Simulation summary

Crystal, Symmetry, Case, Functional, Remark, Result
4H-silicon carbide, P6_3mc, "iridium-for-silicon substitution, in its lowest form at each charge", HSE06, not checked against measurements, "lowest diagonal component of the elastic dipole tensor in its principal axes, for charge state +1 and a Fermi level at the valence band edge (positive if it swells the crystal) 5.0 eV; second-largest principal value of the elastic dipole tensor P_ij at q = +1 with the Fermi level at the valence band edge (positive sign for expansion) 9.4 eV; largest principal elastic dipole component, q = +1, Fermi level referenced to and set at the VBM (positive sign for lattice dilation) 9.4 eV"
m-hafnium oxide, -, "nitrogen–vacancy complex (N_O–V_O), in its lowest form at each charge", HSE06, not checked against measurements, "lowest diagonal component of the elastic dipole tensor in its principal axes, for charge state +1 and a Fermi level at the valence band edge (positive if it swells the crystal) -3.5 eV; second-largest principal value of the elastic dipole tensor P_ij at q = +1 with the Fermi level at the valence band edge (positive sign for expansion) 2.1 eV; largest principal elastic dipole component, q = +1, Fermi level referenced to and set at the VBM (positive sign for lattice dilation) 3.7 eV"
aluminum nitride, -, "carbon–hydrogen complex (C_N–H_i), in its lowest form at each charge", HSE06, the pair may not be bound; not checked against measurements, "lowest diagonal component of the elastic dipole tensor in its principal axes, for charge state -2 and a Fermi level at the valence band edge (positive if it swells the crystal) 1.9 eV; second-largest principal value of the elastic dipole tensor P_ij at q = -2 with the Fermi level at the valence band edge (positive sign for expansion) 17.3 eV; largest principal elastic dipole component, q = -2, Fermi level referenced to and set at the VBM (positive sign for lattice dilation) 17.7 eV"